Computed values

At the PET-OMat-S+D3(BJ) (machine-learned potential) level, sinoite (Si2N2O) (-3% biaxial strain in the (010) plane) shows an energy relative to the unstrained structure of 20.40 meV atom⁻¹ and an avg. in-plane stress (+ = tension) of -9.064 GPa.
According to PW91, ordered Hg0.5Zn0.5Se in P3m1 (-1.2% uniaxial strain along [1-100]) has an energy relative to the unstrained structure of 0.391 meV atom⁻¹ and a uniaxial stress (+ tensile, − compressive) of -0.402 GPa.
According to PET-OMat-S (machine-learned potential), Si7C in P-43m (+1.6% biaxial strain in the (111) plane, other dimensions held) has an energy relative to the unstrained structure of 7.031 meV atom⁻¹ and an avg. in-plane stress (+ = tension) of 3.893 GPa.
According to CHGNet 0.3.0 (machine-learned potential), CoCu in P-6m2 (+1.6% biaxial strain in the (10-10) plane) has an energy relative to the unstrained structure of 2.792 meV atom⁻¹ and an avg. in-plane stress (+ = tension) of 2.873 GPa.
At the rigid-ion Morse (force field) level, tetragonal rutile SnO2 (+1.6% biaxial strain in the (001) plane) shows an energy relative to the unstrained structure of 7.613 meV atom⁻¹ and an avg. in-plane stress (+ = tension) of 6.195 GPa.
At the MEAM (force field) level, wurtzite AlN (+1% biaxial strain in the (0001) plane) shows an energy relative to the unstrained structure of 2.251 meV atom⁻¹ and an avg. in-plane stress (+ = tension) of 3.377 GPa.
At the MACE-MPA-0 (machine-learned potential) level, Zr2Ti3N5 in R-3m (-3% biaxial strain in the (0001) plane) shows an energy relative to the unstrained structure of 26.29 meV atom⁻¹ and an avg. in-plane stress (+ = tension) of -13.67 GPa.
According to PET-MAD-S 1.6 (machine-learned potential), WTi3Si4 in Pmm2 (-3% uniaxial strain along [001]) has an energy relative to the unstrained structure of 3.737 meV atom⁻¹ and a uniaxial stress (+ tensile, − compressive) of -2.418 GPa.
According to PET-OMat-S (machine-learned potential), pyrophanite (MnTiO3) in R-3 (-4.5% biaxial strain in the (0001) plane) has an energy relative to the unstrained structure of 51.80 meV atom⁻¹ and an avg. in-plane stress (+ = tension) of -16.83 GPa.
At the PET-OMat-S (machine-learned potential) level, rutile GeO2 in P42/mnm (+1.5% biaxial strain in the (001) plane) shows an energy relative to the unstrained structure of 3.868 meV atom⁻¹ and an avg. in-plane stress (+ = tension) of 4.017 GPa.
At the TPSS level, MgGeN2 in P3m1 (+3% uniaxial strain along [0001], other dimensions held) shows an energy relative to the unstrained structure of 5.186 meV atom⁻¹ and a uniaxial stress (+ tensile, − compressive) of 7.909 GPa.
According to EAM (force field), L10 FeNi in P4/mmm (-1% biaxial strain in the (001) plane) has an energy relative to the unstrained structure of 1.210 meV atom⁻¹ and an avg. in-plane stress (+ = tension) of -1.953 GPa.
According to GFN1-xTB (tight binding), ordered Sn0.3Ge0.3Si0.4 in Imm2 (+1.5% biaxial strain in the (001) plane, other dimensions held) has an energy relative to the unstrained structure of 5.280 meV atom⁻¹ and an avg. in-plane stress (+ = tension) of 2.131 GPa.
According to DFT (PBEsol), AuCuSn2 in P3m1 (-1% uniaxial strain along [0001]) (remark: doubtful) has an energy relative to the unstrained structure of 1.046 meV atom⁻¹ and a uniaxial stress (+ tensile, − compressive) of -1.576 GPa.
At the PET-MAD-S 1.6 (machine-learned potential) level, ordered Ta0.5Nb0.5Mo in P2/m (+2.4% uniaxial strain along [100]) shows an energy relative to the unstrained structure of 3.807 meV atom⁻¹ and a uniaxial stress (+ tensile, − compressive) of 2.903 GPa.
At the MACE-MPA-0 (machine-learned potential) level, HfSnS4 in Cmmm (-2.4% biaxial strain in the (001) plane, other dimensions held) shows an energy relative to the unstrained structure of 13.25 meV atom⁻¹ and an avg. in-plane stress (+ = tension) of -4.143 GPa.
According to WC, Sr3MgNb2O9 in P-3m1 (-0.5% uniaxial strain along [11-20]) (remark: doubtful: it includes the strain energy of another functional's geometry) has an energy relative to the unstrained structure of -0.485 meV atom⁻¹.
At the MACE-MPA-0 (machine-learned potential) level, Fe2Pt3Ni3 in P4mm (+1.5% biaxial strain in the (001) plane) shows an energy relative to the unstrained structure of 4.834 meV atom⁻¹ and an avg. in-plane stress (+ = tension) of 3.739 GPa.
At the MACE-MPA-0 (machine-learned potential) level, RuFeNiAl in F-43m (+0.8% uniaxial strain along [111]) shows an energy relative to the unstrained structure of 0.724 meV atom⁻¹ and a uniaxial stress (+ tensile, − compressive) of 2.241 GPa.
According to DFT (PBE), Sn6SiO8 in P63mc (-1% uniaxial strain along [0001]) has an energy relative to the unstrained structure of 0.469 meV atom⁻¹ and a uniaxial stress (+ tensile, − compressive) of -0.640 GPa.
At the DFT (LDA) level, Cd5S2Se2Te in I-4m2 (+0.75% biaxial strain in the (100) plane) shows an energy relative to the unstrained structure of 0.826 meV atom⁻¹ and an avg. in-plane stress (+ = tension) of 0.646 GPa.
According to PET-OMat-S+D3(BJ) (machine-learned potential), CuGaW2O8 in P2 (+1.5% biaxial strain in the (010) plane, other dimensions held) has an energy relative to the unstrained structure of 5.527 meV atom⁻¹ and an avg. in-plane stress (+ = tension) of 5.189 GPa.
At the PET-MAD-S 1.6 (machine-learned potential) level, In2GaAlN4 in P21 (+1.5% shear strain between [100] and [010]) shows an energy relative to the unstrained structure of 0.592 meV atom⁻¹ and a tangential stress of 1.030 GPa.
According to MACE-MPA-0 (machine-learned potential), ordered KCl0.5Br0.5 in R-3m (-0.8% biaxial strain in the (0001) plane) has an energy relative to the unstrained structure of 0.378 meV atom⁻¹ and an avg. in-plane stress (+ = tension) of -0.215 GPa.